Simulation summary

With PBEsol, we obtain for Co4Ir (space group No. 139) a lowest ω_opt(Γ) (< 0 if imaginary) of 111.7 cm^-1.
Calculations on platinum on the copper site (Pt(Cu)) in Al2CuPd (space group No. 123) (sublattice concentration 1/8) with HSE06 yield a D(E) averaged from about 0.4 eV below to about 0.4 eV above E_F of 0.176 states/eV per atom.
Calculations on AlCuRhHf (space group No. 216) with MACE-MPA-0 (machine-learned potential) yield a lowest ω_opt(Γ) (< 0 if imaginary) of 104.5 cm^-1.
With PBEsol, we obtain for a (100)-oriented Pd2PuSi2 surface (space group No. 139) (slab thickness = 4.0 Å) (remark: not the ground state) a D(E) averaged from about 0.2 eV below to about 0.2 eV above E_F of 1.970 states/eV per atom, a spin polarization around the Fermi energy of 63.97 % and a maximum atom-resolved spin moment of 5.239 Bohr magnetons.
With r²SCAN+rVV10, we obtain for the (110) surface of Rb3CoH6 (space group Fm-3m) (8.9 Å film) a calculated direct band gap of 1.286 eV.
With MACE-MPA-0 (machine-learned potential), we obtain for CaFe2Si2 (space group I4/mmm) a volume per atom of 15.3 Å³/atom.
With r²SCAN, we obtain for bismuth on the selenium site (Bi(Se)) in a sheet of MgPSe3 (sublattice concentration 1/24) a total spin magnetic moment of the cell of 1 Bohr magnetons and a maximum atom-resolved spin moment of 0.270 Bohr magnetons.
Calculations on O substituting for As (site 2 of 3) in In6PAs5 (space group R3) (1 in 20) with r²SCAN (remark: doubtful) yield a total spin magnetic moment of the cell of 0.500 Bohr magnetons and a maximum atom-resolved spin moment of 0.016 Bohr magnetons.
With r²SCAN, we obtain for a (110)-oriented CuCo4Ti5 surface (space group No. 123) (slab thickness = 4.1 Å) (remark: doubtful) a calculated electronic band gap of 0.00 eV.
Calculations on a neutral vacancy on the titanium sublattice (V(Ti)) (site 2 of 2) in Ti3WO8 (space group No. 12) (vs. pure elements, 36 atoms/cell) with PBEsol (remark: doubtful) yield an E_form of 3.99 eV.
With LDA, we obtain for AlGa3Cu4O8 (space group No. 164) (remark: doubtful: it includes the strain energy of another functional's geometry) a heat of formation of -1.82 eV/atom.
With PBEsol, we obtain for a neutral Ga-on-Zn antisite in ScZnGa5 (space group P4/mmm) (28-atom cell, from the pure elements) an E_form of 0.39 eV.